1. gaseous VOF⁻, quartet, anion of: fluorooxovanadium: ωB97X-D3(BJ) V-O distance 1.637 Å, V-F distance 1.877 Å, F-V-O angle 142 degrees
2. the gas-phase ion-pair formation e⁻ + Ru(acac)2(CO)2 → Ru(acac)(CO)2⁺ + acac⁻ + e⁻, acac: acetylacetonato: B2GP-PLYP-D3(BJ)//ωB97X-D3(BJ) (remark: not checked against measurements) thermochemical threshold energy at 0 K 8.14 eV
3. one rhenium atom on free-standing graphene with a six-atom hole (one ring) whose 6 rim atoms each carry one fluorine atom, at its final position after adsorption: r²SCAN+rVV10 Bader charge of Re 0.60 e, Hirshfeld moment of Re 4.55 μB, net spin moment 5 μB, shortest Re-C distance 2.06 Å
4. a-In–Ga–Zn–O with cation ratio In:Ga:Zn = 3:2:1, O atom (bonded to 3 In; 3.19 Å from the defect) at an O vacancy (charge 0; the missing O was bonded to 2 In, 1 Ga and 1 Zn; nearest metals Zn at 1.7 Å, Ga at 1.7 Å, In at 2.6 Å, In at 3.0 Å and In at 3.7 Å): r2SCAN (remark: not checked against measurements; a learned potential made the glass; with the core hole its sign may differ) initial-state O 1s binding-energy shift (relative to its element's mean in the defect-free film) -0.23 eV, initial-state O 1s binding-energy shift (relative to the same atom without the defect) 0.07 eV
5. the reaction SiH* → H* + Si* on Ir(211): harmonic transition-state theory on rev-vdW-DF2 (remark: this method missed its lab check on barriers) log10 of the forward rate constant in s⁻¹ (200 °C) 10.7, log10 of the forward rate constant in s⁻¹ (300 °C) 11.1, log10 of the forward rate constant in s⁻¹ (400 °C) 11.4, log10 of the backward rate constant in s⁻¹ (300 °C, per site at unit coverages) 7.6
6. bare monoclinic HfO2(-111), B atom (bonded to 3 Cl, and to O of the surface) of intact adsorbed BCl3, coverage 0.76 per nm²: HSE06 ΔSCF on r²SCAN+rVV10 geometries (remark: not checked against measurements) core-level B 1s binding-energy shift (relative to B bonded to 3 Cl in gaseous BCl3) -2.11 eV
7. amorphous Si3N4, surface groups: 4.3 NH2/nm² + 4.3 NH/nm², reaction N-H* + Hf(NMe2)4 → N-Hf(NMe2)3* + HNMe2 (Hf(NMe2)4 = tetrakis(dimethylamido)hafnium) at a full inhibitor layer of 2,2,6,6-tetramethyl-3,5-heptanedione (enol) (bound by Hthd + NH2* → C11H19O2* + NH3; 1.7 per nm²), supercell area 1.16 nm², p_gas = 10 Pa: transition-state theory on r²SCAN+rVV10 (remark: not checked against measurements; from a constrained structure, not a true saddle; its edge-sharing tetrahedra may be unusually reactive; one patch of a glass that a learned potential made; the final products' energy is unknown; the slab has a lower form; with estimated vibrations) log10 of the net rate per site in s⁻¹, ignoring competing reactions (150 °C) -71.9, log10 of the net rate per site in s⁻¹, ignoring competing reactions (250 °C) -59.5, log10 of the net rate per site in s⁻¹, ignoring competing reactions (350 °C) -51.0
8. reaction Sc(acac)* → Sc(CH3C(O)CHC(CH2)O)* + H* on Sc/Si-terminated ScSi(010) (axes c < a < b), acac: acetylacetonate: harmonic transition-state theory on RPBE//rev-vdW-DF2 (remark: the program warned about an electronic state; the barrier may be too low, as DFT didn't follow the whole path) log10 of the forward rate constant in s⁻¹ (200 °C) 3.5, log10 of the forward rate constant in s⁻¹ (300 °C) 5.1, log10 of the forward rate constant in s⁻¹ (400 °C) 6.2, log10 of the backward rate constant in s⁻¹ (300 °C, per site at unit coverages) 11.3
9. bare ruthenium(0001), HfCl4 adsorbed on a full inhibitor layer of benzotriazole (bound by benzotriazole → C6H5N3*; 1.9 per nm²), supercell area 1.57 nm², p_gas = 10 Pa: transition-state theory on optB88-vdW//r²SCAN+rVV10 (remark: not checked against measurements; with estimated vibrations) log10 of the equilibrium fractional coverage by the intact molecule, ignoring reactions (250 °C) 0.0
10. a-In–Ga–Zn–O with cation ratio In:Ga:Zn = 4:1:1, O atom (neighbours Ga at 1.81 Å (which has 4 O), In at 2.13 Å (6 O), In at 2.18 Å (4 O); 2.62 Å from the defect) at an O vacancy holding one H (charge +1; as H on metal; the missing O was bonded to 3 In and 1 Ga; nearest metals In at 2.1 Å, Ga at 2.2 Å, In at 2.3 Å, In at 2.7 Å and Zn at 3.0 Å): LAK on r²SCAN geometries (remark: such values missed their lab check; a learned potential made the glass) quadrupole coupling C_Q of ¹⁷O 5.01 MHz, field-gradient asymmetry η 0.34
11. single N-for-O substitution in an amorphous oxide with cation composition In:Ga:Zn = 2:2:1, where the host O had bonds of 1.84 Å to Ga, 2.02 Å to Zn and 2.09 Å to In: HISS (remark: a learned potential made the glass; not checked against measurements, and a related check on crystals missed; a single hole may be bound too weakly; one site in one model) effective correlation energy U 0.99 eV
12. Cl atom transfer from adsorbed MoCl3 to the Si-terminated (112) surface of tetragonal MoSi2, leaving MoCl2*: RPBE//rev-vdW-DF2 (remark: this method puts whole depositions too far uphill) reaction energy (each species adsorbed separately) -0.63 eV
13. bare molybdenum(110), Mo(CO)6 adsorbed on a full inhibitor layer of pivalic acid (bound by tBuCOOH → C5H9O* + O* + ½ H2; 2.6 per nm²), less one molecule per cell,, in-plane cell area 1.54 nm²: rev-vdW-DF2//r²SCAN+rVV10 (remark: not checked against measurements) molecular adsorption energy (negative if bound) -0.70 eV
14. reduced-density amorphous InGaZnO4 (ρ = 5.53 g cm⁻³), In atom (neighbours O at 2.03, 2.07, 2.17, 2.18 and 2.23 Å; nearest metal Ga at 2.94 Å; 2.26 Å from the defect) at an O vacancy (charge +1; the missing O was bonded to 3 In and 1 Ga; nearest metals Ga at 1.8 Å, In at 2.3 Å, In at 2.5 Å, In at 2.7 Å and Ga at 3.3 Å): LAK on r²SCAN geometries (remark: not checked against measurements; a learned potential made the glass; the isotropic part lacks core polarization; this form is never the stable one in HSE06) isotropic ¹¹⁵In hyperfine coupling -44.5 MHz, principal ¹¹⁵In hyperfine value (smallest in size) -29.1 MHz, principal ¹¹⁵In hyperfine value (middle in size) -51.0 MHz, principal ¹¹⁵In hyperfine value (largest in size) -53.3 MHz
15. clean GaN(11-20), reaction Sc (adatom) + Ga (top layer) → Sc (top layer) + Ga (adatom) (incorporation of an adatom), 1.14 nm² cell: HSE06-D3(BJ)//r²SCAN+rVV10 (remark: not checked against measurements; includes a rearrangement of the surface) incorporation energy (negative if favourable) -2.14 eV
16. amorphous Ga2O3, O atom (bonded to 3 Ga; 2.28 Å from the defect) at interstitial H (charge -1; as H on metal; nearest metals Ga at 1.6 Å, Ga at 2.4 Å, Ga at 2.6 Å, Ga at 2.9 Å and Ga at 2.9 Å): r2SCAN (remark: such values missed their lab check; a learned potential made the glass; the structure isn't a minimum in HSE06; usually not the lowest form at this charge) quadrupole coupling C_Q of ¹⁷O 5.57 MHz, field-gradient asymmetry η 0.55
17. P substituting for Cu at the coincidence interface of Al-terminated θ-CuAl2(001) with TiN(001), area per solute 0.72 nm², supercell with 1:4 surface cells, rotation angle 0°, in-plane strains in TiN of 0.3% and 0.3%: RPBE (remark: the same calculation in r2SCAN missed its lab check; an idealized interface, with no sites tried inside the TiN) Rice-Wang change in the work of separation per solute atom (negative if embrittling) (solute on the TiN fracture surface) 0.30 eV
18. an isolated pair of neutral W and Pt atoms, lowest electronic state found: scalar-relativistic r²SCAN highest occupied orbital energy (1.6 Å apart) -3.92 eV, highest occupied orbital energy (1.8 Å apart) -4.12 eV, highest occupied orbital energy (2 Å apart) -3.92 eV, highest occupied orbital energy (2.2 Å apart) -4.35 eV
19. α-Al2O3 in R-3c, Ga on Al's site, charge -1, spin 1/2, about C3 symmetry, nucleus: O with 3 Al at 1.80 to 1.91 Å and 1 Ga at 2.00 Å, 2.0 Å from the atom with the most spin, mean of 3 alike: PBEsol on HSE06 geometries (remark: this charge is never the stable one) isotropic ¹⁷O hyperfine coupling a -150 MHz, axial ¹⁷O hyperfine coupling b (A∥ = a + 2b) -14.6 MHz, quadrupole coupling eQVzz/h of ¹⁷O 1.81 MHz, net spin on the atom (in its Voronoi cell) 0.102 electrons
20. OH on the (101) face of low-cristobalite SiO2 bearing 4.9 single silanol groups per nm², molecularly adsorbed at 0.61 per nm²: r²SCAN+rVV10 deformation energy of the surface 0.22 eV, deformation energy of the adsorbate 0.01 eV, interaction energy of the deformed adsorbate and surface -0.81 eV, nonlocal dispersion term of the adsorption energy -0.07 eV, zero-point energy change on adsorption 0.09 eV, highest harmonic wavenumber of the adsorbate 3302 cm-1
21. Rh(EtCp) adsorbed on Rh(111) precovered with 4.0 N per nm², slab cell with a surface area of 1.01 nm²: optB88-vdW//rev-vdW-DF2 (remark: the same calculation in rev-vdW-DF2 missed its lab check on clean surfaces) formation energy (against Rh(s), CH4(g) and H2(g)) 5.52 eV, change in adsorption energy from the clean surface (positive if weaker) -0.36 eV
22. the gas-phase dissociation NbF5(PH3) → NbF5 + PH3: B2GP-PLYP-D3(BJ)//ωB97X-D3(BJ) (remark: not checked against measurements) bond dissociation energy at 0 K 0.58 eV
23. Y2Al3Si2 in C2/m, r2SCAN structure, axes b < c < a: PBEsol product ρλ of resistivity and mean free path (constant mean free path, from the conductivity's mean over directions) 19.6 ×10⁻¹⁶ Ω m²
24. Ti5Si3(0001) surface (Si/Ti-terminated) containing one Ti_Si defect at a depth of 2.6 Å: RPBE on rescaled rev-vdW-DF2 geometries (remark: the same calculation in rev-vdW-DF2 missed its lab check on pure metals) substitution energy (Ti taken from solid Ti, Si returned to solid Si) 2.69 eV, segregation energy (from the like site 5.1 Å deep, negative if this site is favored) -0.31 eV
25. wurtzite ZnO with Ca on 8.33% of the cation sites, (0001) film at 0% biaxial strain, one quasi-random Zn44Ca4O48 cell, single domain: r2SCAN (remark: not checked against measurements) elastic constant C11 197 GPa, elastic constant C12 124 GPa, elastic constant C13 110 GPa, elastic constant C33 185 GPa, elastic constant C44 37 GPa
26. gas-phase reaction Hf(NMe2)3(SMe) → Hf(NMe2)3 + SMe: a collision-limit estimate on r²SCAN-D4//PBE0-D3(BJ) (remark: not checked against measurements) log10 of an upper bound on the high-pressure rate constant in s⁻¹ (200 °C) -23.3, log10 of an upper bound on the high-pressure rate constant in s⁻¹ (300 °C) -15.9, log10 of an upper bound on the high-pressure rate constant in s⁻¹ (400 °C) -10.8
27. Ti3Pd5 in P4/mmm, r2SCAN lattice parameters and atomic positions: PBEsol + Boltzmann transport with a constant mean free path (remark: the same calculation in r2SCAN missed its lab check; the lattice has imaginary phonons at 295 K in one or more functionals; the mean Hall coefficient's sign depends on the scattering that is assumed; so anisotropic that a polycrystal's value can lie far from the mean) ordinary weak-field Hall coefficient at 295 K (negative if electron-like) (field along a) 0.369 ×10⁻¹⁰ m³/C, ordinary weak-field Hall coefficient at 295 K (negative if electron-like) (field along c) 1.11 ×10⁻¹⁰ m³/C, ordinary weak-field Hall coefficient at 295 K (negative if electron-like) (averaged over directions) 0.615 ×10⁻¹⁰ m³/C
28. pair of neutral Pd and I atoms in vacuum, ΔE = E_pair − ΣE_atom, lowest electronic state identified: scalar-relativistic r²SCAN (remark: not checked against measurements) interaction energy (1.4 Å apart) 44.36 eV, interaction energy (1.5 Å apart) 27.53 eV, interaction energy (1.6 Å apart) 16.62 eV, interaction energy (1.8 Å apart) 4.856 eV, interaction energy (2 Å apart) -0.064 eV, interaction energy (2.2 Å apart) -1.951 eV
29. dissociation step Mo(HF)N(ad) → MoN(ad) + HF(ad) on β-Mo2N(001) with mixed Mo/N termination: harmonic transition-state theory on RPBE//rev-vdW-DF2 log10 of the forward rate constant in s⁻¹ (200 °C) 9.4, log10 of the forward rate constant in s⁻¹ (300 °C) 10.1, log10 of the forward rate constant in s⁻¹ (400 °C) 10.7, log10 of the backward rate constant in s⁻¹ (300 °C, per site at unit coverages) 13.1
30. a-In–Ga–Zn–O with cation ratio In:Ga:Zn = 1:1:2, O atom (neighbours Zn at 1.92 Å (which has 4 O), In at 2.13 Å (5 O), Ga at 2.16 Å (4 O), In at 2.21 Å (6 O); 2.45 Å from the defect) at an O vacancy (charge 0; the missing O was bonded to 2 Ga and 1 Zn; nearest metals Ga at 1.6 Å, Ga at 1.6 Å, Zn at 2.4 Å, Zn at 3.2 Å and Zn at 3.6 Å), broadened by 1 eV, energy scale aligned to the experimental peak of ZnO: r²SCAN with half a core hole (remark: such values missed their lab check; a learned potential made the glass) onset of the O K-edge absorption (where the cross-section reaches 0.25 Mb) 531.75 eV, centroid of the O K-edge absorption (over 528 to 548 eV) 538.42 eV, peak energy of the O K-edge absorption (1st of 2 peaks) 533.6 eV, peak energy of the O K-edge absorption (2nd of 2 peaks) 539.7 eV
31. gas-phase dissociative ionization e⁻ + BCl3(NCMe) → BCl3 + MeCN⁺ + 2 e⁻, NCMe: acetonitrile: CCSD(T)//ωB97X-D3(BJ) (remark: not checked against measurements) thermochemical threshold energy at 0 K 12.45 eV
32. Ruddlesden-Popper Sr5Ti4O13, (001) film at +0.5% biaxial strain, space group C2/c, the ideal Ruddlesden-Popper cell's axes a ≤ b: LDA (remark: not checked against measurements) lattice constant a 3.867 Å, lattice constant b 3.867 Å, lattice constant c 35.369 Å, volume per formula unit 264.46 Å³, mean bond angle at the anions that join octahedra 174.0 degrees, largest deviation of a cell angle from 90° 0.1 degrees